With optB88-vdW, we obtain for ScY2CuN [P4/mmm, #123] (remark: doubtful: it includes the strain energy of another functional's geometry) a formation energy of -0.9 eV per atom.
With HSE06, we obtain for Nb2Ta3CN4 [P-6m2, #187] (remark: doubtful: it includes the strain energy of another functional's geometry) a formation energy of -1.1 eV per atom.
Calculations on GaZr3 [P63/mmc, #194] with r2SCAN yield a formation energy of -0.3 eV per atom.
Calculations on K6Au4BrCl [I4/mmm] with PBEsol+D3 yield a formation energy of -0.7 eV per atom.